harmonic transition-state theory on optB88-vdW//rev-vdW-DF2 run on reaction Ru(tmm)(CO)3* → Ru(CO)3* + tmm* on Ru(0001) precovered with 10.1 H per nm², 1.59 nm² cell, tmm: trimethylenemethane (remark: the same calculation in rev-vdW-DF2 missed its lab check on clean surfaces' barriers; the search may have missed a lower arrangement of the layer; DFT didn't follow the whole path; may be too fast, as any rise to the separated fragments isn't counted) finished: log10 of the probability of reaction per impinging gas molecule at 300 °C, provided the layer does not block it = 0.0
harmonic transition-state theory on RPBE//rev-vdW-DF2 run on the reaction AlH(CH3)Cl* → AlH(CH3)* + Cl* on Al/Ir-terminated IrAl(110) finished: log10 γ at 300 °C, γ = reaction probability per gas-surface collision = 0.0
harmonic transition-state theory on RPBE//rev-vdW-DF2 run on the reaction MoO2Cl2* → MoO2Cl* + Cl* on Mo(110) precovered with 10.7 O per nm², 1.12 nm² cell (remark: the layer has a lower arrangement that the search missed; the barrier may be far too high, as the path may not begin at the reactant's lowest pose; the layer rearranges into a higher form than its reference, and a lower one may exist; no saddle was found on the path; may be too fast, as any rise to the separated fragments isn't counted) finished: log10 of the probability of reaction per impinging gas molecule at 300 °C, provided the layer does not block it = -11.4
harmonic transition-state theory on RPBE//rev-vdW-DF2 run on dissociation of adsorbed Rh(CH2CHCH2)3 into adsorbed Rh(CH2CHCH2)2(CH2CHCH) and H on NH-precovered Rh(111) (5.7 NH per nm²), 1.57 nm² surface supercell (remark: the barrier may be too low, as DFT didn't follow the whole path; any barrier to entering the layer is left out; DFT didn't follow the whole path; may be too fast, as any rise to the separated fragments isn't counted) finished: log10 of the probability of reaction per impinging gas molecule at 300 °C, provided the layer does not block it = -25.1
harmonic transition-state theory on optB88-vdW//rev-vdW-DF2 run on reaction H2* → 2 H* on Si-terminated tetragonal MoSi2(112) precovered with 16.9 F per nm², 1.24 nm² surface supercell (remark: the same calculation in rev-vdW-DF2 missed its lab check on clean surfaces' barriers; the barrier may be too high, as the path starts above the reactants' lowest state; the surface itself rearranges; the layer rearranges into a higher form than its reference, and a lower one may exist; may include a further rebuilding of the surface; the saddle is mainly another motion than the bond's breaking) finished: log10 of the probability of reaction per impinging gas molecule at 300 °C, provided the layer does not block it = -12.3
harmonic transition-state theory on RPBE//rev-vdW-DF2 run on the reaction AlH3(N(CH3)3)* → AlH2(N(CH3)3)* + H* on Al-terminated RuAl(100) precovered with 2.5 acac per nm², 1.61 nm² cell, acac: acetylacetonate (remark: may be too fast, as any rise to the separated fragments isn't counted) finished: log10 of the probability of reaction per impinging gas molecule at 300 °C, provided the layer does not block it = -16.3
harmonic transition-state theory on RPBE//rev-vdW-DF2 run on surface reaction HCHO_ads → CH2_ads + O_ads on Ir(111) with 13.6 × 10¹⁴ cm⁻² of preadsorbed F, 1.03 nm² surface supercell (remark: the barrier may be too high, as the path starts above the reactants' lowest state; any barrier to entering the layer is left out) finished: log10 of the probability of reaction per impinging gas molecule at 300 °C, provided the layer does not block it = -13.3
harmonic transition-state theory on RPBE//rev-vdW-DF2 run on reaction AlH2(acac)* → AlH(acac)* + H* on Al-terminated θ-CuAl2(001), acac: acetylacetonate finished: log10 γ at 300 °C, γ = reaction probability per gas-surface collision = -6.2